Simulation summary

Within PBEsol on HSE06 geometries, a chromium-for-gallium substitution in zinc-blende gallium monoarsenide (charge 0, spin 3/2, about C3v symmetry, nucleus: As with 4 Ga at 2.45 Å, 6.14 Å from the atom with the most spin, mean of 3 alike) is found to have an arsenic-75 quadrupolar coupling constant C_Q of -3.95 MHz and a spin density integrated over the atom's Voronoi cell of 0.004 electrons.